Computed values

DFT (r2SCAN) predicts that a Zn atom (bonded to 5 O; to 4 O without the defect; 3.19 Å from the defect) at an O vacancy holding two H (charge 0; as two H on metals; the missing O was bonded to 1 In, 1 Ga and 1 Zn; nearest metals Zn at 2.6 Å, In at 2.6 Å, Ga at 2.7 Å, Zn at 2.9 Å and Zn at 3.2 Å) in a-InGaZnO₄ (low density, 5.53 g/cc) (remark: such values missed their lab check; a learned potential made the glass) has a ⁶⁷Zn C_Q of 12.9 MHz and an asymmetry parameter η of the electric field gradient tensor of 0.84.